Calculated properties

Q: What does LDA give for Th3Sc (space group Pm-3m)?
A: The computed electronic band gap is 0.00 eV.